{"compound": "β-Si3N4", "space_group": "P63/m", "system": "Cr on Si's site, charge -1, spin 3/2, about Cs symmetry, nucleus: Si with 4 N at 1.68 to 1.74 Å, 3.1 Å from the atom with the most spin", "method": "DFT-HSE06", "remark": "the isotropic part lacks core polarization", "principal ²⁹Si hyperfine value (smallest in size) [MHz]": -3.73, "principal ²⁹Si hyperfine value (middle in size) [MHz]": -4.40, "principal ²⁹Si hyperfine value (largest in size) [MHz]": -5.87}
{"compound": "methylated amorphous SiO2 as a model for SiOCH, with 2.8 Si–CH3 nm⁻² and 1.4 OH nm⁻²", "system": "butyl(dimethylamino)dimethylsilane adsorbed, 1.45 nm² of surface per supercell", "method": "transition-state theory on HSE06-D3(BJ)//r2SCAN+rVV10", "remark": "not checked against measurements; one patch of a glass that a learned potential made; the slab may have a lower form", "Arrhenius activation energy of molecular desorption (250 °C) [eV]": 1.05, "log10 of the rate constant of molecular desorption in s⁻¹ (150 °C)": 6.7, "log10 of the rate constant of molecular desorption in s⁻¹ (250 °C)": 9.1, "log10 of the rate constant of molecular desorption in s⁻¹ (350 °C)": 10.7, "log10 of the rate constant of molecular desorption in s⁻¹ (450 °C)": 11.8}
{"compound": "Al(CH2CHCH2)Cl2 on the mixed aluminum/cobalt-terminated CoAl (110) surface", "method": "rev-vdW-DF2", "remark": "some starts fell apart, so it may be short-lived", "shortest bond from adsorbate Al to surface Co [Å]": 2.34, "shortest bond from adsorbate Al to surface Al [Å]": 2.81, "shortest bond from adsorbate C to surface Co [Å]": 2.06, "longest C-C bond length within the adsorbate [Å]": 1.48, "Al-C bond length within the adsorbate [Å]": 2.49, "longest Al-Cl bond length within the adsorbate [Å]": 2.19}
{"compound": "clean GaAs(001)-c(4×4)β, strained by +3.0% in its plane", "system": "reaction 2 As (top layer) → As2(g) + a dimer vacancy (desorption of a group V dimer) at the two atoms of one dimer (bare As and bare As), the dimer is the middle one of its block, 1.35 nm² cell", "method": "HSE06-D3(BJ)//r2SCAN+rVV10", "remark": "not checked against measurements; for the first to leave a perfect terrace", "reaction energy (to the separated products) [eV]": 4.95}